Computed values

Crystal, Symmetry, Functional, Result
BaCa4Au5, "P4/mmm, #123", r²SCAN, hyperbolic bandwidth 0.00 eV; ⟨ε2^inter⟩ (800–2500 nm) 17
K2NiF4-type Ba2SnO4, -, GW (G0W0 from r2SCAN), computed Eg^dir 5.18 eV; QP weight at the VBM 0.76; quasiparticle weight at the conduction band minimum 0.83; computed band-gap energy (incl. SOC) 4.80 eV; computed minimum vertical band gap in the presence of SOC 5.15 eV
Ba4SrH10, "R-3m, #166", r2SCAN + SOC, spin-splitting energy ΔE (VB) 0.00 meV; k-linear spin-splitting coefficient of the valence band 0.00 eV Å; CB spin splitting 0.00 meV; conduction-band spin-splitting constant α 0.00 eV Å
HfMnCo4, F-43m, r²SCAN, ρ_calc 10.1 g cm⁻³
Sc5Ag3, "P63/mcm, #193", r²SCAN, electric field gradient Vzz at Ag 4.26 ×10²¹ V/m²; ηQ(Ag) 0.27
YV6Sn2Ge4, "P6/mmm, #191", r²SCAN, PDOS(EF) of yttrium 4d orbitals per eV per atom of Y 0.16; PDOS(EF) of vanadium 3d orbitals per eV per atom of V 0.42; PDOS(EF) of tin 5s orbitals per eV per atom of Sn 0.020; PDOS(EF) of tin 5p orbitals per eV per atom of Sn 0.039; PDOS(EF) of germanium 4s orbitals per eV per atom of Ge 0.008; PDOS(EF) of germanium 4p orbitals per eV per atom of Ge 0.12
Ir2WAl, "P4/mmm, #123", r²SCAN, shear elastic modulus 185 GPa; elastic modulus (E) 460 GPa; Poisson ratio (ν) 0.25; ρ_calc 17.5 g cm⁻³; bulk modulus 302 GPa; A^U 0.22
AuSbS3, P21/c, r2SCAN+rVV10, closest Au–S contact distance 2.34 angstrom; closest Sb–S contact distance 2.46 angstrom